Calculated properties

When AlB$_3$Sb$_4$ [P-43m] is calculated with B3PW91, the calculated smallest direct gap is 1.009 eV.